Calculated properties

When a neutral Si vacancy (site 2 of 5) in GeSi4 [I-4m2] (50-atom cell) is calculated with r2SCAN, the net magnetic moment of the simulation cell (spin only) is 1.997 μB and the maximum site-projected spin moment is 0.139 μB.
We ran r2SCAN on C substituting for N (site 2 of 8) in InAl3N4 [Pm] (1 in 16) and found that its net magnetic moment of the simulation cell (spin only) is 1 μB and its maximum site-projected spin moment is 0.450 μB.
We ran GAM on a neutral vanadium vacancy in SrAlVO$_{5}$ [C2/c] (cell size N$_{atoms}$ = 32) and found that its net magnetic moment of the simulation cell (spin only) is 0.999 μB and its maximum site-projected spin moment is 0.415 μB.
We ran LDA on Cu substituting for Al (13-fold site) in Fe3Al2Si3 [P-1] (1 in 8) (remark: doubtful) and found that its net magnetic moment of the simulation cell (spin only) is 0.000 μB.
When Br replacing O (site 3 of 3) in β-Li$_{3}$PO$_{4}$ [Pmn2$_{1}$] (on 1 of 16 sublattice sites) is calculated with LDA, the net magnetic moment of the simulation cell (spin only) is 1 μB and the maximum site-projected spin moment is 0.246 μB.
We ran r2SCAN on O substituting for F in Cs3GaF6 [R-3] (1 in 24) and found that its net magnetic moment of the simulation cell (spin only) is 1 μB and its maximum site-projected spin moment is 0.835 μB.
We ran LDA+U on Hg replacing Ag in LiAgSO$_{4}$ [I$\bar{4}$] (on 1 of 5 sublattice sites) and found that its net magnetic moment of the simulation cell (spin only) is 1 μB and its maximum site-projected spin moment is 0.494 μB.
We ran r2SCAN on Fe replacing Cu in MnCuGa [P6$_{3}$/mmc] (on 1 of 12 sublattice sites) (remark: doubtful) and found that its net magnetic moment of the simulation cell (spin only) is 42.74 μB.
When Cl replacing O (site 4 of 6) in VO$_{3}$ [C2/m] (on 1 of 24 sublattice sites) is calculated with B1WC (remark: doubtful: a missing or small moment may come from starting with too little spin, or none), the net magnetic moment of the simulation cell (spin only) is 3 μB.
When a neutral Cu vacancy (site 1 of 2) in AgCu2BiF8 [I-4] (24-atom cell) is calculated with PBEsol (remark: doubtful: the cell isn't fully relaxed), the net magnetic moment of the simulation cell (spin only) is 1 μB and the maximum site-projected spin moment is 0.658 μB.
When Li replacing Si in andalusite (Al$_{2}$SiO$_{5}$) (on 1 of 4 sublattice sites) is calculated with r2SCAN, the net magnetic moment of the simulation cell (spin only) is 3 μB and the maximum site-projected spin moment is 0.620 μB.
When Ge replacing S in chalcopyrite CuGaS$_{2}$ (on 1 of 16 sublattice sites) is calculated with r²SCAN+rVV10 (remark: doubtful), the net magnetic moment of the simulation cell (spin only) is 0.222 μB and the maximum site-projected spin moment is 0.053 μB.
When Zn replacing Si (site 2 of 2) in moganite (SiO$_{2}$) (on 1 of 18 sublattice sites) is calculated with r²SCAN+D4, the net magnetic moment of the simulation cell (spin only) is 2 μB and the maximum site-projected spin moment is 0.397 μB.
When a neutral Ag vacancy in AgFeI$_{4}$ [I$\bar{4}$] (cell size N$_{atoms}$ = 30) is calculated with revM06 (remark: not the ground state), the net magnetic moment of the simulation cell (spin only) is 24 μB and the maximum site-projected spin moment is 3.937 μB.
We ran r²SCAN+rVV10 on Hf replacing Ta in Mg$_{4}$AlTaO$_{8}$ [F$\bar{4}$3m] (on 1 of 4 sublattice sites) and found that its net magnetic moment of the simulation cell (spin only) is 1 μB and its maximum site-projected spin moment is 0.054 μB.
We ran optB86b-vdW on Al replacing Zn in Cs$_{2}$ZnPo$_{2}$ [C2/c] (on 1 of 6 sublattice sites) (remark: doubtful: the moment doesn't fit the electron count, so bands are partly filled on this k-mesh) and found that its net magnetic moment of the simulation cell (spin only) is 0.778 μB and its maximum site-projected spin moment is 0.093 μB.
When Al replacing Ge (site 2 of 2) in ordered GeZr$_{0.5}$Ti$_{0.5}$O$_{3}$ [R3m] (on 1 of 6 sublattice sites) is calculated with PBEsol, the net magnetic moment of the simulation cell (spin only) is 1 μB and the maximum site-projected spin moment is 0.103 μB.
We ran PBEsol on Ge replacing Al in BaAl$_{2}$Ti$_{2}$O$_{8}$ [P$\bar{3}$] (on 1 of 4 sublattice sites) and found that its net magnetic moment of the simulation cell (spin only) is 1 μB and its maximum site-projected spin moment is 0.243 μB.
We ran r2SCAN on a neutral Zn vacancy (site 6 of 7) in ordered Cd$_{0.125}$Zn$_{0.875}$O [P3m1] (cell size N$_{atoms}$ = 64) (remark: doubtful: the moment doesn't fit the electron count, so bands are partly filled on this k-mesh) and found that its net magnetic moment of the simulation cell (spin only) is 1.708 μB and its maximum site-projected spin moment is 0.357 μB.
We ran r²SCAN+rVV10 on a neutral Sn vacancy in PdSnSe$_{3}$ [C2/m] (cell size N$_{atoms}$ = 30) (remark: doubtful) and found that its net magnetic moment of the simulation cell (spin only) is 2 μB.
We ran optB88-vdW on a neutral H vacancy in CsRbHCl [R3m] (28-atom cell) and found that its net magnetic moment of the simulation cell (spin only) is 1 μB and its maximum site-projected spin moment is 0.129 μB.
We ran PBEsol on a neutral O self-interstitial in LiLa$_{2}$FeO$_{6}$ [R$\bar{3}$] (cell size N$_{atoms}$ = 40) (remark: not the ground state) and found that its net magnetic moment of the simulation cell (spin only) is 12 μB and its maximum site-projected spin moment is 2.215 μB.
We ran PBEsol on a neutral Rb self-interstitial in RbEuAsS$_{3}$ [P2$_{1}$/c] (cell size N$_{atoms}$ = 24) and found that its net magnetic moment of the simulation cell (spin only) is 27 μB and its maximum site-projected spin moment is 6.692 μB.
We ran TASK on a neutral P self-interstitial in Al$_{7}$P$_{4}$As$_{3}$ [P1] (cell size N$_{atoms}$ = 28) and found that its net magnetic moment of the simulation cell (spin only) is 1 μB and its maximum site-projected spin moment is 0.144 μB.
When a neutral Mn vacancy (site 2 of 2) in MgMn$_{2}$P$_{2}$O$_{8}$F$_{2}$ [P1] (cell size N$_{atoms}$ = 30) is calculated with PBEsol (remark: doubtful: the cell isn't fully relaxed), the net magnetic moment of the simulation cell (spin only) is 9 μB and the maximum site-projected spin moment is 2.506 μB.
We ran PBEsol on La replacing vanadium in scheelite-type YVO$_{4}$ (on 1 of 4 sublattice sites) and found that its net magnetic moment of the simulation cell (spin only) is 2 μB and its maximum site-projected spin moment is 0.482 μB.
When K replacing Ba in Ba$_{3}$NiO$_{4}$ [R$\bar{3}$c] (on 1 of 12 sublattice sites) is calculated with PBEsol, the net magnetic moment of the simulation cell (spin only) is 9 μB and the maximum site-projected spin moment is 1.356 μB.
When a neutral F vacancy (site 5 of 6) in BaBi$_{2}$F$_{12}$ [P$\bar{1}$] (cell size N$_{atoms}$ = 30) is calculated with rVV10, the net magnetic moment of the simulation cell (spin only) is 1 μB and the maximum site-projected spin moment is 0.223 μB.
When a neutral In vacancy (site 6 of 6) in ordered In$_{0.75}$Ga$_{0.125}$Al$_{0.125}$N [Cm] (cell size N$_{atoms}$ = 32) is calculated with LDA, the net magnetic moment of the simulation cell (spin only) is 2.908 μB and the maximum site-projected spin moment is 0.454 μB.
When a neutral F vacancy (site 4 of 4) in TlCdZrF7 [Cmcm] (40-atom cell) is calculated with DD-RSH-CAM, the net magnetic moment of the simulation cell (spin only) is 1 μB.
We ran LDA on Pt replacing Si in wadsleyite (Mg$_{2}$SiO$_{4}$) [Imma] (on 1 of 8 sublattice sites) and found that its net magnetic moment of the simulation cell (spin only) is 2 μB and its maximum site-projected spin moment is 0.956 μB.
We ran LDA on vanadium replacing Mo in 2H-MoSe$_{2}$ (V doping level: 25%) (remark: doubtful: the moment doesn't fit the electron count, so bands are partly filled on this k-mesh) and found that its net magnetic moment of the simulation cell (spin only) is 0.744 μB and its maximum site-projected spin moment is 0.680 μB.